Computed values

Formula & Space group & Case & Functional & Remark & Result \\
\hline
MgCdO2 & P4/nmm & - & PBEsol & - & E$_{form}$ -1.84 eV per atom \\
LaYScAlO$_6$ & R3 & - & LDA (VWN) & - & calculated E$_g$ 4.47 eV \\
SrCd$_6$ZnAg$_3$ & Amm2 & under 4 GPa pressure & PBEsol & - & DOS near E$_F$ (about ±0.4 eV) 0.386 states/eV per atom \\
Ni9Al2Si & P4/mmm & at 6 GPa & LDA & - & DOS near E$_F$ (about ±0.4 eV) 0.936 states/eV per atom \\
YFeIn & C2/m & under 2 GPa pressure & HSE06 & doubtful: it relaxed to a cell whose proportions differ from the given one's by over 8% & DOS near E$_F$ (about ±0.2 eV) 0.412 states/eV per atom; spin polarization near the Fermi level 2.98 %; maximum site-projected spin moment 2.903 Bohr magnetons \\
CsLiTeBr4Cl2 & C2 & at 8 GPa & TASK & doubtful & conduction-band effective mass 2.04 m_e \\
Co$_2$BC$_3$ & Fmmm & - & PBEsol & - & ρ 5.984 g/cm³; average nearest-neighbour interatomic distance 1.681 angstrom; unit-cell parameter a 5.216 angstrom; lattice parameter b 7.768 angstrom; lattice constant c 9.025 angstrom; Co-site bond length averaged over the 4 nearest neighbours 2.083 angstrom \\
DyCoAl$_2$ & Cmcm & - & MACE-MPA-0 (machine-learned potential) & - & mean atomic volume 17.5 Å³ per atom \\
Hg2NI & P63/mmc & - & GLLB-SC & - & conduction-band effective mass 0.19 m_e \\
RuAuP & F-43m & - & PBEsol & - & DOS near E$_F$ (about ±0.2 eV) 0.570 states/eV per atom; average band velocity magnitude at E$_F$ 4.560 10⁵ m/s; G$_H$ 40.29 GPa; Hill Young's modulus E$_H$ 113.4 GPa; C$_{11}$ 275.0 GPa; C$_{12}$ 168.3 GPa \\
CrRh$_2$Ni$_9$ & P4/mmm & - & HSE06 & - & calculated E$_g$ 0.00 eV \\
tetragonal SrCuO$_2$ & - & - & SevenNet-l3i5 (machine-learned potential) & - & E$_{form}$ -1.72 eV per atom \\
Ag$_4$Ge$_2$S$_4$TeSe & Cm & (001) in-plane biaxial strain of -1% & HSE06 & - & calculated E$_g$ 1.46 eV \\
C$_4$H$_{20}$B$_4$F$_2$N$_2$O$_6$ & P$\bar{1}$ & under 3 GPa pressure & HSE06+D3(BJ) & - & bulk modulus B 28 GPa \\
lanthanum titanium trioxide (LaTiO$_3$) & Imma & - & PBEsol & - & DOS near E$_F$ (about ±0.2 eV) 0.458 states/eV per atom; G$_H$ 51.56 GPa; Hill Young's modulus E$_H$ 142.1 GPa; Poisson's ratio from the Hill-averaged bulk and shear moduli 0.378; v$_L$ (polycrystal) 6.349 km/s; shear sound speed (polycrystalline) 2.815 km/s \\
Ba$_6$TiO$_8$ & Fm$\bar{3}$m & - & TASK & - & calculated E$_g$ 3.84 eV \\